Simulation summary

Compound & System & Theory & Remark & Result \\
\hline
CHCCHCC adsorbed on Al/Co-terminated CoAl(110) precovered with 4.4 O per nm² & 0.91 nm² cell & rev-vdW-DF2 & this method missed its lab check on clean surfaces; the layer rearranges into a lower form than its reference & formation energy (against CH4(g) and H2(g)) 6.46 eV; change in adsorption energy from the clean surface (positive if weaker) 0.49 eV \\
H on IrSi(011) (b < a < c), Si-terminated and precovered with 8.9 I adatoms/nm² & supercell area of 1.57 nm² & rev-vdW-DF2 & this method missed its lab check on clean surfaces & formation energy (against H2(g)) -0.46 eV; change in adsorption energy from the clean surface (positive if weaker) -0.10 eV \\
amorphous indium gallium zinc oxide (In:Ga:Zn = 2:1:2 in atomic ratio) with interstitial oxygen & mean over 3 sites with 1 In + 1 Ga + 2 Zn around the defect's anion, Fermi level at the conduction band minimum, against ½O2 & hybrid DFT (HSE06) & a learned potential made the glass; not checked against measurements, and a related check on crystals missed & formation energy (charge -2) -0.73 eV \\
F on O's site in amorphous In-Ga-Zn oxide (In:Ga:Zn = 3:2:1) & at an O site originally bonded to Ga at 1.91 Å, In at 2.17 Å, In at 2.21 Å, Zn at 2.24 Å, Fermi level at the conduction band minimum, against ½F2 and ½O2 & DD-PBE0 & a learned potential made the glass; not checked against measurements; one site in one model; includes a lasting rearrangement of the glass & formation energy (charge +1) -0.87 eV \\
Al(CH$_3$)$_2$ adsorbed on (110)-oriented, Al/Ir-terminated IrAl after predeposition of 3.9 Al atoms per nm² & supercell area of 1.02 nm² & RPBE//rev-vdW-DF2 & the same calculation in rev-vdW-DF2 missed its lab check on clean surfaces & formation energy (against Al(s), CH4(g) and H2(g)) 0.49 eV; change in adsorption energy from the clean surface (positive if weaker) 0.23 eV \\
an O vacancy near the interface of SiO2 on Si(001) (model 3) & 4.2 Å into the amorphous SiO2 from interface 1, at a site bonded to 2 Si, Fermi level at the VBM of Si, against O2 molecules & hybrid DFT (HSE06) & one site in one model; not checked against measurements & formation energy (charge +2) 8.76 eV; formation energy (charge +1) 8.13 eV; formation energy (charge 0) 5.37 eV \\
molecular N$_2$ interstitial defect in amorphous GaZnO (Ga/Zn = 2/1) & next to a void, where at charge 0 it settles as molecular N$_2$, both N atoms lacking metal bonds, Fermi level at the bottom of the conduction band, N$_2$ gas as the reference state & HISS & a learned potential made the glass; not checked against measurements; without dispersion; one site in one model & formation energy (charge 0) 0.88 eV \\
atomic O adsorbed on Si-terminated NbSi$_2$(10-12) precovered with 11.7 O per nm² & supercell area of 1.53 nm² & RPBE//rev-vdW-DF2 & the same calculation in rev-vdW-DF2 missed its lab check on clean surfaces; the surface itself rearranges; the layer has a lower arrangement that the search missed; may include a further rebuilding of the surface & formation energy (against H2O(g) and H2(g)) -1.08 eV; change in adsorption energy from the clean surface (positive if weaker) -0.09 eV \\
a Ge vacancy near the interface of SiO2 on Ge(001) & 0.8 Å into the Ge from interface 1, at a site bonded to 2 Ge + 2 O, Fermi level at the VBM of Ge, against Ge & hybrid DFT (HSE06) & one site in one model; a nearby site is lower; a lower state of another sort isn't counted; includes a wider rearrangement of the stack; not converged with the cell's size; not checked against measurements & formation energy (charge -2) 3.27 eV \\
O vacancy in the vicinity of the a-SiO$_2$/a-La$_2$O$_3$ interface & depth 1.8 Å in a-La$_2$O$_3$ from interface 1, site with 4 La bonds, Fermi level at the a-La$_2$O$_3$ valence-band maximum, referenced to O$_2$ molecules & DFT (r2SCAN) & one site in one model; the defect moves or rebonds away from this site; not converged with the cell's size; a lower structure may be missing; not checked against measurements & formation energy (charge +2) -0.65 eV \\
SiH2Cl adsorbed on Si-terminated tetragonal MoSi2(112) precovered with 3.6 (Cp) per nm² & supercell area of 1.65 nm² & rev-vdW-DF2 & this method missed its lab check on clean surfaces; the search may have missed a lower arrangement of the layer & formation energy (against SiH4(g), HCl(g) and H2(g)) -0.81 eV \\
Ta(NH3)Cp2 adsorbed on N-terminated ε-TaN(10-11) & - & rev-vdW-DF2 & this method missed its lab check & formation energy (against Ta(s), CH4(g), NH3(g) and H2(g)) 7.27 eV \\